Ca2NiRh3Sn4 (space group P-4m2) / DFT (r2SCAN) / reflectance (λ = 450 nm): 45 % / reflectance (λ = 550 nm): 57 % / reflectance (λ = 633 nm): 60 % / reflectance (λ = 650 nm): 61 %
BeSb2Ti6 (space group P-62m, hexagonal) / DFT (r2SCAN) / reflectance (λ = 450 nm): 50 % / reflectance (λ = 550 nm): 48 % / reflectance (λ = 633 nm): 52 % / reflectance (λ = 650 nm): 52 %
Ca3Cu2Zn (space group P4/mmm, tetragonal) / DFT (r2SCAN) / reflectance (λ = 450 nm): 43 % / reflectance (λ = 550 nm): 51 % / reflectance (λ = 633 nm): 61 % / reflectance (λ = 650 nm): 61 %
AuGa3Ge2Mg3 (space group P-62m, hexagonal) / DFT (r2SCAN) / reflectance (λ = 450 nm): 66 % / reflectance (λ = 550 nm): 60 % / reflectance (λ = 633 nm): 64 % / reflectance (λ = 650 nm): 64 %
Ca3Rh4Ge4 (space group Immm) / DFT (r2SCAN) / reflectance (λ = 450 nm): 54 % / reflectance (λ = 550 nm): 56 % / reflectance (λ = 633 nm): 58 % / reflectance (λ = 650 nm): 58 %
RbMnSe2 (space group I-4m2) / r²SCAN+rVV10 / reflectance (λ = 450 nm): 16 % / reflectance (λ = 550 nm): 9 % / reflectance (λ = 633 nm): 5 % / reflectance (λ = 650 nm): 6 %
Ni3Sn2Ti2 (space group R3m, rhombohedral) / DFT (r2SCAN) / reflectance (λ = 450 nm): 47 % / reflectance (λ = 550 nm): 46 % / reflectance (λ = 633 nm): 45 % / reflectance (λ = 650 nm): 46 %
IrMn6Ru (space group P4/m, tetragonal) / DFT (r2SCAN) / reflectance (λ = 450 nm): 55 % / reflectance (λ = 550 nm): 58 % / reflectance (λ = 633 nm): 57 % / reflectance (λ = 650 nm): 57 %
PdRuZr6 (space group I4/mmm, tetragonal) / DFT (r2SCAN) / reflectance (λ = 450 nm): 52 % / reflectance (λ = 550 nm): 60 % / reflectance (λ = 633 nm): 64 % / reflectance (λ = 650 nm): 64 %
Rh4PtZn5 (space group P4/mmm) / DFT (r2SCAN) / reflectance (λ = 450 nm): 52 % / reflectance (λ = 550 nm): 52 % / reflectance (λ = 633 nm): 51 % / reflectance (λ = 650 nm): 51 %
AlSc2Zn2 (space group P4/mbm, tetragonal) / DFT (r2SCAN) / reflectance (λ = 450 nm): 54 % / reflectance (λ = 550 nm): 57 % / reflectance (λ = 633 nm): 55 % / reflectance (λ = 650 nm): 56 %
Al9BaRh2 (space group P6/mmm, hexagonal) / DFT (r2SCAN) / reflectance (λ = 450 nm): 60 % / reflectance (λ = 550 nm): 61 % / reflectance (λ = 633 nm): 59 % / reflectance (λ = 650 nm): 58 %
Ag2Ga8Rh (space group C2/m, monoclinic) / DFT (r2SCAN) / reflectance (λ = 450 nm): 69 % / reflectance (λ = 550 nm): 70 % / reflectance (λ = 633 nm): 69 % / reflectance (λ = 650 nm): 69 %
RhZnZr4 (space group I422, tetragonal) / DFT (r2SCAN) / reflectance (λ = 450 nm): 54 % / reflectance (λ = 550 nm): 57 % / reflectance (λ = 633 nm): 60 % / reflectance (λ = 650 nm): 62 %
CsPdHg3 (space group Pm-3m) / DFT (r2SCAN) / reflectance (λ = 450 nm): 47 % / reflectance (λ = 550 nm): 34 % / reflectance (λ = 633 nm): 42 % / reflectance (λ = 650 nm): 44 %
Cu3ScTe4 (space group P-43m) / r²SCAN+rVV10 / reflectance (λ = 450 nm): 33 % / reflectance (λ = 550 nm): 20 % / reflectance (λ = 633 nm): 13 % / reflectance (λ = 650 nm): 12 %
BaMg3Pb2 (space group C2/m, monoclinic) / DFT (r2SCAN) / reflectance (λ = 450 nm): 57 % / reflectance (λ = 550 nm): 55 % / reflectance (λ = 633 nm): 56 % / reflectance (λ = 650 nm): 56 %
MgTi2Ir3 (space group P4/mmm) / DFT (r2SCAN) / reflectance (λ = 450 nm): 52 % / reflectance (λ = 550 nm): 51 % / reflectance (λ = 633 nm): 52 % / reflectance (λ = 650 nm): 52 %
AlCu2Ni (space group Pmmn, orthorhombic) / DFT (r2SCAN) / reflectance (λ = 450 nm): 53 % / reflectance (λ = 550 nm): 59 % / reflectance (λ = 633 nm): 66 % / reflectance (λ = 650 nm): 67 %
Ag2Ba6Zn (space group Fmmm, orthorhombic) / r²SCAN+rVV10 / reflectance (λ = 450 nm): 40 % / reflectance (λ = 550 nm): 49 % / reflectance (λ = 633 nm): 56 % / reflectance (λ = 650 nm): 58 %
CuAg5 (space group C2/m) / DFT (r2SCAN) / reflectance (λ = 450 nm): 69 % / reflectance (λ = 550 nm): 88 % / reflectance (λ = 633 nm): 96 % / reflectance (λ = 650 nm): 96 %
Au2Mg5 (space group Ibam, orthorhombic) / DFT (r2SCAN) / reflectance (λ = 450 nm): 77 % / reflectance (λ = 550 nm): 78 % / reflectance (λ = 633 nm): 74 % / reflectance (λ = 650 nm): 73 %
YIr2AlB (space group Cmcm) / DFT (r2SCAN) / reflectance (λ = 450 nm): 45 % / reflectance (λ = 550 nm): 46 % / reflectance (λ = 633 nm): 47 % / reflectance (λ = 650 nm): 47 %
CaGaGe2Rh (space group I-4m2, tetragonal) / DFT (r2SCAN) / reflectance (λ = 450 nm): 50 % / reflectance (λ = 550 nm): 49 % / reflectance (λ = 633 nm): 50 % / reflectance (λ = 650 nm): 51 %